First-principles data

Crystal & System & Method & Remark & Electric quadrupole coupling constant C_Q of the O-17 nucleus [MHz] \\
\hline
amorphous InGaZnO4 of low density (5.53 g/cm³) & O atom (bonded to 1 Ga and 2 Zn; 3.48 Å from the defect) at interstitial H (charge -1; as a hydroxyl; nearest metals Zn at 2.4 Å, In at 2.5 Å, In at 2.5 Å, In at 2.6 Å and Ga at 2.9 Å) & LAK on r2SCAN geometries & such values missed their lab check; a learned potential made the glass; it may ionize in a larger cell; metals trap two of the electrons, and in HSE06 such forms are almost never as stable as charge +1; the sign means little, as η is near 1 & 4.55 \\